DFT results

[DFT (r2SCAN)] CuIn0.625B0.375Se2 [I-42d], random substitutional alloy: mixing energy = 45.6 meV/atom, interaction parameter = 0.778 eV per shared site, density = 5.75 g/cm³, volume above Vegard's law = -0.1 %
[r2SCAN+U+rVV10] Mn3PdO8 [R-3m]: magnetisation = 0.82 T
[DFT (r2SCAN)] (100)-oriented distorted antiperovskite Ca3AsN surface, outermost layer Ca, subsurface CaAsN: surface energy = 0.89 J/m²
[DFT (r2SCAN)] LiAlSi [F-43m], (100) surface, ending in Si over LiAl and, on the other side, ending in LiAl over Si: mean surface energy = 1.36 J/m², filled surface states above valence top = 0.16 eV, mean tensile surface stress averaged over directions = 1.1 N/m
[hybrid DFT (HSE06)] trigonal Tl6TeS2 [P31m]: theoretical layer band gap = 1.98 eV
[DFT (r2SCAN)] (010)-oriented orthorhombic ZnCaSrAsP surface [Cmc21], outermost layer Sr, subsurface As: surface energy = 0.86 J/m²
[DFT (r2SCAN)] florenskyite (FeTiP), (001) facet, outermost layer Ti, subsurface P: work function = 3.99 eV
[r2SCAN+rVV10] monoclinic NpS2I2 [C2/m]: nearest neighbours (S–S) = 2.05 Å, nearest neighbours (Np–S) = 2.75 Å, nearest neighbours (Np–I) = 3.10 Å